Simulation summary

β-SnS (Cmcm), +1.6% uniaxial strain along [001] by rev-vdW-DF2 (remark: without LO-TO splitting) => highest zone-center phonon frequency 234 cm⁻¹
Mn₂PBr (R3m) by DFT-r2SCAN (remark: not the ground state) => net magnetic moment 2.39 μB per atom
In4P3As (Cm), -1% biaxial strain in the (010) plane by HSE06@PBE => theoretical band gap 1.07 eV
SnPtS₄ (P2/m) by rev-vdW-DF2 => hole mass (harmonic mean over directions) 0.461 m_e
CuIn₃As₂Se₂ (P4̄m2) by RPBE => theoretical band gap 0.00 eV
HfNb₅CN₅ (P4mm) by DFT-PBEsol => formation energy -1.26 eV per atom
Pb₂TeSeO₆ (Pm), -2% axial strain in the [010] direction by DFT-PBEsol => longest distance from O to its first shell of neighbours 1.898 Å, mean transverse strain 0.554 %
CrMn3O8 (C2/m) by DFT-r2SCAN => net magnetic moment 0.08 μB per atom
Sc2Ge2Te5 (P-3m1) by DFT (LDA) => mean electron effective mass 0.57 electron masses
MoGeSi (I4mm) by DFT-PBEsol => formation energy -0.40 eV per atom
Pb₂CoZnS₄ (P4/mmm), at p = 2 GPa by BLYP => density of states within about 0.2 eV of the Fermi level 0.546 states/eV per atom, spin polarisation near the Fermi level -71.63 %, largest spin moment on one atom 1.239 μB
BiSbS₃ (R3m) by PBE+D3(BJ) => volume 24.5 Å³ per atom